Computed values

[r2SCAN] rhombohedral PdSrH₆ (R-3m, No. 166): cell length a = 4.828 Å, unit-cell parameter c = 12.33 Å, density = 4.005 g cm⁻³, mean nearest-neighbour distance = 1.750 Å, shortest H nearest-neighbour distance = 1.618 Å, longest H bond length in the first coordination shell = 1.618 Å
[HSE06] tetragonal AlRhNi₂ (P4/mmm, No. 123) (remark: doubtful: it relaxed to a cell whose proportions differ from the given one's by over 8%): mean atomic volume = 12 Å³/atom
[PBEsol] Bi2InS4Cl (C2/m): static relative permittivity = 44
[HSE06] hexagonal SnHf₃ (P6₃/mmc, No. 194): calculated energy gap = 0.0 eV